Calculated properties

According to r2SCAN, cubic Ba2Sr6Au (space group Fm-3m) has a field gradient Vzz (Sr) of -4.22 ×10²¹ V/m², a field gradient's asymmetry (Sr) of 0.23, a quadrupole coupling size (Sr) of 31.1 MHz and a highest NQR line (Sr) of 5.16 MHz.

According to r²SCAN+rVV10, Au2Sb3Xe2F19 (space group P-1) has a field gradient Vzz (Au) of 19.8 ×10²¹ V/m², a field gradient's asymmetry (Au) of 0.92, a quadrupole coupling size (Au) of 262 MHz and a highest NQR line (Au) of 148 MHz.